Task: estimate the HSE06 result for Y2OsNiGe4 (Amm2).
Answer: Debye temperature from elastic constants 202.5 K

Task: estimate the AM05 result for Li2PbGeSe4 (I-42m).
Answer: Debye temperature from elastic constants 211.5 K

Task: estimate the r²SCAN result for intermetallic Hf2MoCd (No. 123).
Answer: Debye temperature from elastic constants 254.9 K

Task: estimate the r²SCAN result for rubidium potassium copper antimonide (RbK2Cu3Sb2) (No. 166).
Answer: Debye temperature from elastic constants 177.7 K

Task: estimate the r²SCAN result for LaRuSnSi (P21/m) (on the lattice of LaRuGeSi).
Answer: Debye temperature from elastic constants 356.4 K

Task: estimate the EAM (force field) result for intermetallic Ti3Mo5 (No. 123).
Answer: Debye temperature from elastic constants 449.0 K

Q: What does PET-OMat-S (machine-learned potential) give for manganese boride (Mn5B2) (No. 15)?
A: The Debye temperature from elastic constants is 589.6 K.

Q: What does PBEsol give for BaGa2HfO6 (R-3)?
A: The Debye temperature from elastic constants is 373.0 K.

Q: What does r²SCAN give for intermetallic W2CrMn (No. 225) (keeping the Nb2CrMn lattice)?
A: The Debye temperature from elastic constants is 348.2 K.

Task: estimate the r²SCAN result for lithium cadmium aluminum selenide (LiCd2AlSe4) (No. 82).
Answer: Debye temperature from elastic constants 221.8 K

Task: estimate the r²SCAN result for intermetallic Ni2Cu2Sn3 (No. 38).
Answer: Debye temperature from elastic constants 260.1 K

Q: What does SOGGA give for Ba4AsCl5 (No. 71)?
A: The Debye temperature from elastic constants is 185.5 K.

Q: What does PBEsol give for Cd3SeTe2 (No. 164)?
A: The Debye temperature from elastic constants is 208.2 K.

Q: What does PBEsol give for LiCdBN2 (I-4m2)?
A: The Debye temperature from elastic constants is 317.7 K.

Q: What does r²SCAN give for Cs2MgGeS4 (I-42m)?
A: The Debye temperature from elastic constants is 205.8 K.

Q: What does PBEsol give for niobium iridium silicide (NbIrSi) (No. 62) (keeping the ZrIrSi lattice)?
A: The Debye temperature from elastic constants is 397.7 K.

Task: estimate the HISS result for InTe2 (P-3m1).
Answer: Debye temperature from elastic constants 133.2 K

Task: estimate the r²SCAN result for La3Pd4Cu4 (Immm).
Answer: Debye temperature from elastic constants 215.6 K

Q: What does PBEsol give for Cu2AlBSe4 (No. 82)?
A: The Debye temperature from elastic constants is 335.3 K.

Q: What does PBEsol give for MnPtSn (F-43m) (on the lattice of UPtSn)?
A: The Debye temperature from elastic constants is 186.5 K.

Q: What does PBEsol give for Ba2UAu2S5 (C2/m)?
A: The Debye temperature from elastic constants is 180.9 K.

Task: estimate the PET-OMAD-S (machine-learned potential) result for calcium cobalt germanide (CaCoGe) (No. 62) (at a pressure of 6 GPa).
Answer: Debye temperature from elastic constants 411.6 K

Q: What does PBEsol give for Cs2NiIClBr2 (No. 6)?
A: The Debye temperature from elastic constants is 119.6 K.

Q: What does r²SCAN give for Li2AlBSe4 (I-4)?
A: The Debye temperature from elastic constants is 307.4 K.

Q: What does PBEsol give for Ti3N2O (No. 12) (keeping the Ti3C2O lattice)?
A: The Debye temperature from elastic constants is 789.2 K.

Task: estimate the r²SCAN result for intermetallic TiNi2Zn (No. 123).
Answer: Debye temperature from elastic constants 390.5 K

Q: What does r²SCAN give for intermetallic VCuGa2 (No. 123)?
A: The Debye temperature from elastic constants is 451.9 K.

Task: estimate the r²SCAN result for Ag5Cu3 (P2/m).
Answer: Debye temperature from elastic constants 240.6 K

Q: What does PET-OMAD-S (machine-learned potential) give for In4NP2As (Pm)?
A: The Debye temperature from elastic constants is 267.6 K.

Task: estimate the HISS result for KHBr2 (No. 166).
Answer: Debye temperature from elastic constants 90.93 K

Q: What does r²SCAN give for intermetallic Ba2PtCuAl4 (No. 38)?
A: The Debye temperature from elastic constants is 273.9 K.

Task: estimate the r²SCAN result for Cu2HgGeSeS2Te (No. 8) (keeping the Cu2HgSiSeS2Te lattice).
Answer: Debye temperature from elastic constants 228.1 K